DFT-PBEsol predicts that Hf2ZnAl (Amm2) has an average DOS within approximately ±0.2 eV of the Fermi level of 0.798 states/eV per atom, an average Fermi velocity of 3.775 10⁵ m/s, a Hill shear modulus of 75.36 GPa, a modulus of elasticity (Hill average) of 187.2 GPa, a total energy with respect to the Pmmm structure of -29.23 meV per atom and a Poisson's ratio (Hill) of 0.242.
MS-B86bl predicts that CoRh (#62) has an average DOS within approximately ±0.2 eV of the Fermi level of 1.205 states/eV per atom, a spin polarization P close to the Fermi level of 14.64 % and a largest atomic spin magnetic moment of 1.948 μB.